- Ta3Cr (space group Pm-3n): r²SCAN density 14.49 g/cm³, energy above competing phases 87 meV/atom, cohesive energy 6.76 eV/atom, states at Fermi level 0.93 per eV per atom
- TlAgPb2Te2 (space group P3m1): r²SCAN+rVV10 density 7.39 g/cm³, energy above competing phases 325 meV/atom, cohesive energy 2.80 eV/atom, states at Fermi level 0.14 per eV per atom
- PbGe2O6 (space group P21212): r²SCAN density 7.78 g/cm³, energy above competing phases 31 meV/atom, cohesive energy 4.58 eV/atom
- Zn2OS (space group P41212): r²SCAN+rVV10 density 4.72 g/cm³, energy above competing phases 95 meV/atom, cohesive energy 3.55 eV/atom
- VCr2AlC2 (space group P63/mmc): r²SCAN density 5.27 g/cm³, energy above competing phases -18 meV/atom, cohesive energy 5.38 eV/atom, states at Fermi level 0.48 per eV per atom
- AlSeF7 (space group P1), no spin: r²SCAN density 2.86 g/cm³, cohesive energy 4.04 eV/atom
- ScAlNb2Te6 (space group P-3m1): r²SCAN+rVV10 density 6.01 g/cm³, energy above competing phases 33 meV/atom, cohesive energy 4.41 eV/atom
- BiTiSiO5 (space group P1): r²SCAN+U+rVV10 density 5.67 g/cm³, energy above competing phases 88 meV/atom, states at Fermi level 0.03 per eV per atom